Computed values

DFT-PBE run on Ba2TiRuO6 (P4/mmm, #123) (remark: doubtful) finished: spin polarisation in the vicinity of the Fermi level = 18.58 %, maximum local spin moment = 0.382 μB
DFT-PBEsol run on LaTiAl2O6 (P4/nbm, #125) (remark: doubtful: the average over energy may be far from the value at the Fermi level itself, and can even change the other way) finished: spin polarisation in the vicinity of the Fermi level = 93.78 %
DFT-PBE run on LiMg6MnO8 (P4/mmm) (remark: doubtful: the average over energy may be far from the value at the Fermi level itself, and can even change the other way) finished: spin polarisation in the vicinity of the Fermi level = 80.57 %
DFT-PBEsol run on Sr2Cu3O4Cl2 (I4/mmm) finished: spin polarisation in the vicinity of the Fermi level = 8.01 %
DFT-PBEsol run on TaMnFe4 (P-6m2, #187), lattice parameters set to VMnFe4 values (remark: doubtful) finished: spin polarisation in the vicinity of the Fermi level = 0.88 %, maximum local spin moment = 1.798 μB
DFT-PBEsol run on VS2, sheet, -3% uniaxial strain in its plane, at right angles to a shortest lattice vector finished: spin polarisation in the vicinity of the Fermi level = -2.07 %, maximum local spin moment = 0.645 μB, strain energy = 7.998 meV/atom, uniaxial membrane stress (negative in compression) = -2.964 N/m
DFT (r2SCAN) run on B2 CoFe, at 15 GPa (remark: doubtful) finished: spin polarisation in the vicinity of the Fermi level = -35.44 %
DFT-PBE run on Fe2CoPd (R3m, #160), lattice parameters set to Fe2CoNi values (remark: doubtful) finished: spin polarisation in the vicinity of the Fermi level = -43.42 %
DFT-PBEsol run on Pt2MgCoO4 (P2/m, #10) finished: spin polarisation in the vicinity of the Fermi level = -14.10 %, maximum local spin moment = 0.141 μB
DFT-PBEsol run on Fe4PtPdNi2 (Pmm2, #25), (100)-plane biaxial strain: -4.5%, cell clamped out of plane finished: spin polarisation in the vicinity of the Fermi level = -19.81 %, maximum local spin moment = 2.592 μB, average in-plane normal stress (+ tensile, − compressive) = -25.16 GPa
PW91 run on TiYAl2O6 (P-3m1, #164) finished: spin polarisation in the vicinity of the Fermi level = 100 %, maximum local spin moment = 0.837 μB
DFT (LDA) run on Sc2MnAlO6 (P4/mmm, #123) finished: spin polarisation in the vicinity of the Fermi level = -73.52 %